Simulation summary

r²SCAN predicts that an O atom (bonded to 3 Ga; 3.09 Å from the defect) at an O vacancy holding one H (charge -1; as H on metal; the missing O was bonded to 2 In, 1 Ga and 1 Zn; nearest metals In at 1.3 Å, In at 2.1 Å, Ga at 2.3 Å, Zn at 2.7 Å and Ga at 3.4 Å) in amorphous InGaZnO4 quenched at 3 K/ps (remark: such values missed their lab check; a learned potential made the glass; metals trap two of the electrons, and in HSE06 such forms are almost never as stable as charge +1) has a ¹⁷O quadrupolar coupling constant C_Q of 3.71 MHz and an asymmetry ηQ of the quadrupole coupling tensor of 0.71.
r²SCAN gives a C substitutional next to a Cl interstitial in diamond cubic elemental silicon (charge +1, C1 symmetry, local vibrational mode: the 3rd highest of 3) a ν_harm of 581 cm^-1, a harmonic vibrational frequency (64-site supercell, single k-point) of 579 cm^-1 and an ω_harm (¹²C → ¹³C at the defect's C) of 564 cm^-1.
HSEsol gives Be replacing Si in low quartz (silicon dioxide) (most stable geometry for each charge state) (remark: not checked against measurements) a relaxation volume (charge state -2, electron reservoir at the VBM) of -3.1 Å3, a relaxation volume at charge -2, Fermi level at the bottom of the conduction band of -36.5 Å3, a slope of defect formation energy vs. (001) biaxial tensile strain, charge state -2, Fermi level at VBM of -3 meV/% and a formation energy change per unit tensile strain under [100] uniaxial stress, q = -2, EF at the valence band maximum of -1 meV/%.
r²SCAN gives Os replacing Hf in m-hafnium dioxide (overall spin moment 1 μB when the defect charge is -1, 0 μB when it is -2) (remark: the host also self-traps holes; such energies were too low in their lab check) a vertical optical emission energy, defect to valence band, charge -2 before capture of 2.72 eV.
transition-state theory on r2SCAN+rVV10 gives the reaction [C2H5S]* + HfCl4 → Cl* + [C2H5S]HfCl3 at a full inhibitor layer of ethanethiol (bound by EtSH → C2H5S* + ½ H2; 6.3 per nm²), less one molecule per cell, on bare Ru(0001) (1.57 nm² cell, gas at 10 Pa) (remark: not checked against measurements; no saddle was found; the products lie above the transition state; with estimated vibrations) a log10 γ (γ = reaction probability per collision) at 250 °C of -11.1.
r2SCAN on r2SCAN+rVV10 geometries gives a Mo atom (in Cl2Mo; bonded to 2 Cl, and to 4 Mo of the surface) of the adsorbed product of the step MoCl3* → MoCl2* + Cl* (earlier: MoCl5 dissociates at its bond to Cl, then the fragment gives Cl to the face) on bare Mo(110) (coverage 0.89 per nm²) (remark: the product may have lower forms) an atoms-in-molecules (AIM) charge on Mo in the ground state of 0.49 e, a Bader charge on core-ionised Mo, counting the hole's positive charge of 0.16 e and a Bader electrons gained by the adsorbate upon core-hole creation (overestimates the charge transfer) of 1.27.